Calculated properties

We ran r2SCAN meta-GGA on Pb replacing Si in Mn5Si3-type Zr$_{5}$Si$_{3}$ in #193 (5.56% Pb doping) and found that its lattice constant a is 8.030 Å, its lattice constant c is 5.588 Å, its mean distance from the doped site to its 11 nearest neighbours is 3.025 Å and its change in volume per atom is 1.274 %.
When a neutral Pt monovacancy (next to 12 Pt) in Pt$_{7}$Al in #225 (calculated in a cell of 32 atoms) is calculated with r2SCAN meta-GGA, the mean outward shift of the defect site's first shell of neighbours is -0.062 Å and the largest shift of a host atom is 0.062 Å.
When strontium scandate (SrSc$_{2}$O$_{4}$) in #63 is calculated with rMS-RPBEl (remark: doubtful: it includes the strain energy of another functional's geometry), the formation energy is -3.19 eV/atom.
We ran r2SCAN meta-GGA on YScSe$_{2}$ in #8 and found that its density of states within about 0.4 eV of the Fermi level is 0.440 states/eV per atom, its shear modulus (Hill average) is 50.59 GPa, its Young's modulus (Hill average) is 126.5 GPa, its Poisson's ratio (Hill average) is 0.250, its longitudinal speed of sound in a polycrystal is 5.287 km/s and its transverse speed of sound in a polycrystal is 3.051 km/s.